DFT results

When a two-dimensional (2D) nanosheet of ordered SnS0.5Se0.5 is calculated with DFT-PBEsol, the lowest zone-center optical phonon frequency (negative if imaginary) is 45.91 cm^-1.
When AgCuInSn [Pm, No. 6] is calculated with DFT-PBEsol, the electronic DOS in a window of about ±0.2 eV centered on the Fermi energy is 0.367 states/eV per atom.